Calculated properties

formula  symmetry  case  functional  remark  result
Al2 La1 Lu1 O6  P4/mmm  6 GPa  GGA-PBEsol  doubtful  hole mass (harmonic mean over directions) 0.834 m_e
C₂H₈FN₄O₄P  Cc  -  HSE06+D3(BJ)  -  theoretical band gap 6.67 eV
B2 RhAl  Pm3̄m  under biaxial strain of +1% in the (110) plane  HSE  -  theoretical band gap 0.00 eV
Ag4 Ni7  C2/m  -  GGA-PBEsol  -  theoretical band gap 0.00 eV
Pb3 S2 Se2 Sn1  Pmm2  under uniaxial strain of +1% in the [100] direction  SOGGA  -  energy relative to the unstrained cell 0.382 meV/atom; uniaxial stress, positive in tension 0.436 GPa
Cr4 Hf1 Zn3  P4/mmm  at the lattice parameters of HfCr₄Al₃  r²SCAN  -  density of states within about 0.2 eV of the Fermi level 0.526 states/eV per atom; spin polarisation near the Fermi level -37.48 %; shear modulus (Hill average) 68.32 GPa; Young's modulus (Hill average) 171.7 GPa; elastic constant C11 179.4 GPa; elastic constant C12 83.78 GPa
Mo₆AgSe₈ Chevrel phase  -  -  LAK  doubtful: it includes the strain energy of another functional's geometry  formation energy -0.52 eV per atom
Cu4 In1 Mg1  F4̄3m  -  r²SCAN  -  density of states within about 0.2 eV of the Fermi level 0.437 states/eV per atom
LiNi2IO6  R3  -  GGA-PBEsol  -  formation energy -0.90 eV per atom
Hg1 Li2 S1 Se3 Sn1  Cm  -  GGA-PBEsol  -  volume 25.0 Å³ per atom
Ge1 Hf1 O8 Si2  P3  under biaxial strain of +1.6% in the (0001) plane, other dimensions fixed  r²SCAN  -  energy relative to the unstrained cell 0.769 meV/atom; mean in-plane stress, positive in tension 0.720 GPa
YBiCu2Te4  P2/m  -  GGA-PBEsol  doubtful  electron effective mass 0.50 electron masses